{"formula": "intermetallic Mg4YAg", "sg": "Pmma", "xc": "LDA", "remark": "doubtful: it includes the strain energy of another functional's geometry", "heat of formation [eV/atom]": -0.14}
{"formula": "intermetallic Sc2CuGa2", "sg": "P4/mbm", "xc": "MS1", "remark": "doubtful: it includes the strain energy of another functional's geometry", "heat of formation [eV/atom]": -0.56}
{"formula": "scandium silver zirconium sulfide (ScAgZrS4)", "sg": "Imma", "xc": "WC", "remark": "doubtful: it includes the strain energy of another functional's geometry", "heat of formation [eV/atom]": -1.44}
{"formula": "tantalum nickel sulfide (TaNi2S3)", "sg": "P21/m", "case": "two-dimensional structure, 1-layer-thick film", "xc": "LDA", "remark": "doubtful: it includes the strain energy of another functional's geometry", "heat of formation [eV/atom]": -0.75}
{"formula": "intermetallic Sc5HfZn6", "sg": "Cmmm", "xc": "r²SCAN", "heat of formation [eV/atom]": -0.38}
{"formula": "tin mercury sulfide (SnHgS2)", "sg": "P-1", "xc": "r²SCAN-L", "remark": "doubtful: it includes the strain energy of another functional's geometry", "heat of formation [eV/atom]": -0.28}
{"formula": "hafnium palladium bismuth antimonide (Hf3Pd3BiSb2)", "sg": "P-62m", "xc": "HSE06", "remark": "doubtful: it includes the strain energy of another functional's geometry", "heat of formation [eV/atom]": -0.62}
{"formula": "barium magnesium zinc antimonide (Ba3Mg5ZnSb6)", "sg": "P31m", "xc": "r²SCAN", "heat of formation [eV/atom]": -0.90}
{"formula": "SrGeV2O8", "sg": "C2/m", "xc": "SCAN", "remark": "doubtful: it includes the strain energy of another functional's geometry", "heat of formation [eV/atom]": -2.60}
{"formula": "WMo4Se10", "sg": "Cm", "case": "sheet, 1 layer", "xc": "r²SCAN+SOC", "remark": "doubtful: it includes the strain energy of another functional's geometry", "heat of formation [eV/atom]": -0.70}
{"formula": "intermetallic Sr2Ca3Zn2", "sg": "C2/m", "xc": "HSE06", "remark": "doubtful: it includes the strain energy of another functional's geometry", "heat of formation [eV/atom]": -0.09}
{"formula": "mullite-type Bi2Al4O9", "xc": "MACE-MPA-0 (machine-learned potential)", "heat of formation [eV/atom]": -2.61}
{"formula": "Na4Lu4Se5S3", "sg": "Cm", "xc": "r²SCAN", "heat of formation [eV/atom]": -2.00}
{"formula": "CdSbAsO5", "sg": "P-1", "xc": "r²SCAN", "heat of formation [eV/atom]": -1.47}
{"formula": "GaAl4As2Sb3", "sg": "Cm", "xc": "LDA", "remark": "doubtful: it includes the strain energy of another functional's geometry", "heat of formation [eV/atom]": -0.23}
{"formula": "Y3CuZn2", "sg": "P4/mmm", "xc": "BEEF-vdW", "remark": "doubtful: it includes the strain energy of another functional's geometry", "heat of formation [eV/atom]": -0.34}